{"formula": "Na2KSb", "sg": "Fm-3m, No. 225", "xc": "PBEsol", "heat of formation [eV/atom]": -0.4}
{"formula": "CoIr5NiRu5", "sg": "Imm2, No. 44", "xc": "r2SCAN", "heat of formation [eV/atom]": 0.0}
{"formula": "VNiGa2", "sg": "P4/mmm", "xc": "HSE06", "remark": "doubtful: it includes the strain energy of another functional's geometry", "heat of formation [eV/atom]": -0.4}
{"formula": "AlAgZr", "sg": "I4mm, No. 107", "xc": "optPBE-vdW", "remark": "doubtful: it includes the strain energy of another functional's geometry", "heat of formation [eV/atom]": -0.3}
{"formula": "ScYTe", "sg": "P4/nmm, No. 129", "xc": "r²SCAN+SOC", "remark": "doubtful: it includes the strain energy of another functional's geometry", "heat of formation [eV/atom]": -1.0}
{"formula": "ZnCuNiRh", "sg": "F-43m, No. 216", "xc": "PBEsol", "heat of formation [eV/atom]": -0.1}
{"formula": "Ca2Ag2Al3Ga3", "sg": "C2", "xc": "r2SCAN", "heat of formation [eV/atom]": -0.4}
{"formula": "GaZn3Cu", "sg": "Cmcm, No. 63", "xc": "HSE06", "remark": "doubtful: it includes the strain energy of another functional's geometry", "heat of formation [eV/atom]": 0.0}
{"formula": "RhNi2Te6", "sg": "P-31m", "xc": "HSE06", "remark": "doubtful: it includes the strain energy of another functional's geometry", "heat of formation [eV/atom]": -0.4}
{"formula": "Cu4Ag5", "sg": "P-3m1, No. 164", "xc": "r2SCAN", "heat of formation [eV/atom]": 0.1}
{"formula": "Bi2Sb2S3Se3", "sg": "Pmc21", "xc": "r²SCAN+D3(BJ)", "heat of formation [eV/atom]": -0.4}
{"formula": "Al4AuPtBa2", "sg": "Amm2, No. 38", "xc": "r²SCAN+SOC", "remark": "doubtful: it includes the strain energy of another functional's geometry", "heat of formation [eV/atom]": -0.7}